According to DFT-PBEsol, AgCuGa4 (#123) has a mean density of states in a window of roughly ±0.4 eV centred on E_F of 0.307 states/eV per atom.